Computed values

Calculations on LaNi2Ga5 in Immm with DFT-r2SCAN yield a resistivity times mean free path along worst axis of 19.1 ×10⁻¹⁶ Ω m². With DFT-r2SCAN, we obtain for YMg4Ag2 in P42/mnm a resistivity times mean free path along worst axis of 16.1 ×10⁻¹⁶ Ω m².